Task: estimate the HSE06 at r2SCAN's lattice result for N_O in InGaZnO₄ (#10) (Cs-symmetry configuration with q = 0, row-wise Ga–Zn order).
Answer: mean distance from N to 2 Ga neighbours (for the defect's N) 1.916 Å